Computed values

r2SCAN+rVV10 run on V9Si8O23F4 (space group P-1) finished: crystallographic density Dx = 3.68 g cm⁻³, E_compound − E_competing phases = 26 meV per atom, cohesive energy = 6.27 eV per atom